## α-cristobalite SiO2(101) slab bearing 4.9 single silanols (≡Si-OH) per square nanometer of surface, band of the bend of OH bonded to Si (one mode per cell) at the reacting site after the step O-SiMe3* + GaMe3 → O-GaMe2* + SiMe4 (earlier: SiMe3(NMe2) binds at O-H and loses NMe2 as HNMe2), 1.6 nm² cell
GGA-PBEsol results
remark: not checked against measurements; the product may have lower forms
infrared intensity (per cell, field normal to the surface): 38 km/mol